Computed values

With a mean-field microkinetic model on rev-vdW-DF2 (worse than guessing on published processes), we obtain for thermal ALD of W on W(110) from WF6, then AlH3(N(CH3)3) (doses: 10 Pa for 2 s then 100 Pa for 10 s, with 5 s purges) (remark: this model missed its lab check; some by-products' volatility is assumed; saturation is unsure, as dense layers rebuild the surface; by-products leave only because the model's crowding weakens their binding; the cycles deposit an excess of the co-reactant's metal, off the film's composition, with solid WC favoured; the co-reactant alone keeps depositing its own metal; the outcome rests on a by-product's vapour pressure, which is very unsure; the cycles swing, perhaps falsely, and their mean is taken) a net per-cycle W growth at 300 °C of 0.32 atoms/nm².